First-principles data

* amorphous InGaZnO4 (cooled at 3 K/ps), Zn atom (neighbours O at 1.88, 1.91, 2.08 and 2.39 Å; nearest metal Zn at 3.08 Å; 2.67 Å from the defect) at interstitial H (charge +1; as a hydroxyl; nearest metals Zn at 2.6 Å, Ga at 2.6 Å, Zn at 2.7 Å, In at 2.8 Å and In at 3.2 Å): DFT-r2SCAN (remark: such values missed their lab check; a learned potential made the glass; includes a lasting rearrangement of the glass; the sign means little, as η is near 1) ⁶⁷Zn quadrupolar coupling constant C_Q 43.7 MHz, EFG asymmetry parameter η 0.87
* amorphous In-Ga-Zn-O (In:Ga:Zn = 5:1:6), Zn atom (bonded to 4 O; 2.92 Å from the defect) at an O vacancy (charge 0; the missing O was bonded to 1 In, 1 Ga and 2 Zn; nearest metals Ga at 1.7 Å, In at 1.8 Å, Zn at 1.9 Å, Zn at 2.8 Å and Zn at 2.9 Å): DFT-r2SCAN (remark: such values missed their lab check; a learned potential made the glass) ⁶⁷Zn quadrupolar coupling constant C_Q 22.4 MHz, EFG asymmetry parameter η 0.48
* amorphous indium-zinc oxide (1:3 In:Zn), Zn atom (bonded to 4 O and 1 H; to 4 O without the defect; 1.88 Å from the defect) at an O vacancy holding one H (charge -1; as H on metal; the missing O was bonded to 1 In and 3 Zn; nearest metals Zn at 1.5 Å, Zn at 1.7 Å, Zn at 1.8 Å, Zn at 2.6 Å and Zn at 2.9 Å): HSE06 on r²SCAN geometries (remark: such values missed their lab check; a learned potential made the glass; metals trap two of the electrons, and in HSE06 such forms are almost never as stable as charge +1) ⁶⁷Zn quadrupolar coupling constant C_Q -18.4 MHz
* amorphous In-Ga-Zn-O (In:Ga:Zn = 5:1:3), Zn atom (bonded to 4 O at 1.92 to 2.01 Å), defect-free, quenched sample 1: LAK on r²SCAN geometries (remark: such values missed their lab check; a learned potential made the glass; the sign means little, as η is near 1) ⁶⁷Zn quadrupolar coupling constant C_Q 16.4 MHz
* amorphous In-Ga-Zn oxide (In:Ga:Zn = 1:1:4), Zn atom (bonded to 4 O at 1.89 to 2.04 Å), defect-free, quenched sample 3: HSE06 on r²SCAN geometries (remark: such values missed their lab check; a learned potential made the glass) ⁶⁷Zn quadrupolar coupling constant C_Q -26.3 MHz
* amorphous indium-zinc oxide (1:1 In:Zn), Zn atom (bonded to 4 O at 1.91 to 2.03 Å) (the highest in coupling of 3 such), defect-free, quenched sample 1: DFT-r2SCAN (remark: such values missed their lab check; a learned potential made the glass; the sign means little, as η is near 1) ⁶⁷Zn quadrupolar coupling constant C_Q 15.4 MHz, EFG asymmetry parameter η 0.95
* amorphous In-Ga-Zn-O (In:Ga:Zn = 1:3:2), Zn atom (bonded to 5 O; 3.85 Å from the defect) at an O vacancy holding one H (charge +1; as H on metal; the missing O was bonded to 1 In and 2 Ga; nearest metals Ga at 1.8 Å, In at 2.1 Å, Ga at 2.8 Å, Ga at 3.2 Å and Ga at 3.2 Å): DFT-r2SCAN (remark: such values missed their lab check; a learned potential made the glass) ⁶⁷Zn quadrupolar coupling constant C_Q 15.7 MHz, EFG asymmetry parameter η 0.73
* amorphous In-Ga-Zn-O (In:Ga:Zn = 1:3:6), Zn atom (bonded to 5 O; 3.66 Å from the defect) at interstitial H (charge -1; as H on metal; nearest metals Zn at 1.6 Å, Zn at 1.7 Å, Ga at 2.3 Å, Zn at 2.8 Å and In at 3.1 Å): DFT-r2SCAN (remark: such values missed their lab check; a learned potential made the glass; usually not the lowest form at this charge) ⁶⁷Zn quadrupolar coupling constant C_Q -7.4 MHz, EFG asymmetry parameter η 0.36
* amorphous gallium-zinc oxide (1:5 Ga:Zn), Zn atom (bonded to 4 O; 3.97 Å from the defect) at interstitial H (charge -1; as a hydroxyl; nearest metals Ga at 2.4 Å, Zn at 2.5 Å, Zn at 2.5 Å, Zn at 2.6 Å and Zn at 3.0 Å): HSE06 on r²SCAN geometries (remark: such values missed their lab check; a learned potential made the glass; it may ionize in a larger cell; metals trap two of the electrons, and in HSE06 such forms are almost never as stable as charge +1; includes a lasting rearrangement of the glass) ⁶⁷Zn quadrupolar coupling constant C_Q -14.3 MHz